First-principles data

Au2Ga3 (P63/mmc) was studied in r2SCAN, where its density ρ equals 10.66 g cm⁻³, its energy relative to the most stable decomposition products equals 1 meV/atom, its atomization energy per atom equals 3.29 eV/atom and its density of states at the Fermi level equals 0.27 per eV per atom.